Crystal; System; Theory; Remark; Atom-to-atom spread (1σ) of the initial-state O 1s shift [eV]; Minimum initial-state ΔBE(O 1s) referenced to the average BE [eV]; Most positive initial-state O 1s chemical shift from the average binding energy of these oxygen atoms [eV]
a-In-Zn-O (cation ratio In:Zn = 5:1); 102 O atoms, sample 4, generated by quenching, no defect introduced; r2SCAN meta-GGA; "not checked against measurements; a learned potential made the glass"; 0.32; -0.75; 0.88